Simulation summary

Calculations on an In atom (neighbours O at 2.03, 2.06, 2.10 and 2.13 Å; nearest metal Zn at 2.96 Å; 4.64 Å from the defect) at an O vacancy holding one H (charge 0; as H on metal; the missing O was bonded to 1 Ga and 3 Zn; nearest metals Zn at 1.6 Å, Ga at 1.8 Å, Zn at 2.2 Å, Zn at 2.7 Å and Zn at 3.5 Å) in amorphous In-Ga-Zn oxide (In:Ga:Zn = 1:3:6) with LAK on r²SCAN geometries (remark: a learned potential made the glass; this form is never the stable one in HSE06) yield an integrated s spin density within the atom's PAW sphere of 0.006 electrons, a p spin population ρ_p inside the atom's PAW sphere of 0.003 electrons and a d component of the site-projected spin magnetisation (PAW sphere) of 0.000 electrons.

With HSE06 at r²SCAN's lattice, we obtain for the (Be_Ga + Se_As) complex in zinc-blende gallium arsenide (F-43m) (charge 0, C3v symmetry, local vibrational mode: the 2nd highest of 2) a harmonic wavenumber for a supercell of 64 lattice sites with single-k-point sampling of 390 cm^-1.

With HSE06, we obtain for the (Sc_Mg + V_O) complex in cubic magnesium oxide (MgO) (Fm-3m) (energetically preferred configuration in each charge state) (remark: the supercell may bias an open shell's anisotropy; not checked against measurements) a lowest eigenvalue of the elastic dipole tensor in charge state 0 (positive for lattice expansion) of 6.5 eV, a middle principal value of the elastic dipole tensor P_ij at q = 0 (positive = expands the crystal) of 7.0 eV and a largest principal value of the elastic dipole tensor in charge state 0 (positive for lattice expansion) of 10.5 eV.

Calculations on Al(CH₃CH(CH₂)CH₃)2F(ads) on Ni₂Al₃(10-11) (Al termination) with detailed balance with unit sticking on RPBE//rev-vdW-DF2 (remark: the same calculation in rev-vdW-DF2 missed its lab check on binding energies) yield a log10 of the desorption rate constant in s⁻¹ at 200 °C of 10.1, a log10 of the desorption rate constant in s⁻¹ at 300 °C of 11.6 and a log10 of the desorption rate constant in s⁻¹ at 400 °C of 12.6.

Calculations on the reaction Al(CH3)3* → Al(CH3)2* + CH3* on Al-terminated θ-CuAl2(001) precovered with 3.8 (Cp) per nm² (surface cell area 1.83 nm²) with rev-vdW-DF2 (remark: this method missed its lab check on clean surfaces' barriers; the surface itself rearranges; an adsorbed state may be short-lived; the barrier may be far too high, as the path may not begin at the reactant's lowest pose; the layer rearranges into a higher form than its reference, and a lower one may exist; the search may have missed a lower arrangement of the layer) yield an E_a,rev (from separately adsorbed products) of 0.57 eV.

Calculations on the Ti-decorated Σ9 (221)[1-10] symmetric tilt grain boundary in fcc Ir (dopant on Ir site, 2.25 dopant atoms/nm²) with r2SCAN yield a shortest Ti–Ir interatomic distance of 2.62 angstrom, a Bader charge q_B of the Ti impurity of 1.64 e and an expansion normal to the boundary relative to the clean boundary of 0.00 angstrom.

Calculations on a Ge atom (bonded to 1 Si at 2.42 Å and 2 Ge at 2.48 to 2.53 Å; 2.0 Å from the defect's centre; 1.8 Å into the Si0.5Ge0.5 from the interface) at a Si vacancy (charge -2; 0.7 Å into the Si0.5Ge0.5 from the interface) in a stack of pseudomorphic Si₀.₅Ge₀.₅/Si(001) with PBEsol ΔSCF on HSE06 geometries (remark: atoms' shifts narrowly missed their lab check; one small model of the interface; not converged with the cell's size) yield a Ge 2p core-level shift relative to the mean binding energy inside defect-free Si₀.₅Ge₀.₅ of -0.87 eV and an initial-state term of the Ge 2p XPS chemical shift, measured from the mean peak position within the Si₀.₅Ge₀.₅ layer of the defect-free model of -0.77 eV.

With r2SCAN, we obtain for a Zn atom (neighbours O at 1.94, 1.94, 1.94 and 2.11 Å; nearest metal Zn at 2.86 Å; 7.27 Å from the defect) at an O vacancy holding one H (charge 0; as H on metal; the missing O was bonded to 1 Ga and 2 Zn; nearest metals Zn at 1.8 Å, Zn at 2.1 Å, Zn at 2.7 Å, Ga at 2.7 Å and Zn at 2.8 Å) in amorphous Ga-Zn oxide (Ga:Zn = 1:5) (remark: a learned potential made the glass; this form is never the stable one in HSE06) an integrated s spin density within the atom's PAW sphere of 0.002 electrons, a p spin population ρ_p inside the atom's PAW sphere of 0.003 electrons and a d component of the site-projected spin magnetisation (PAW sphere) of 0.003 electrons.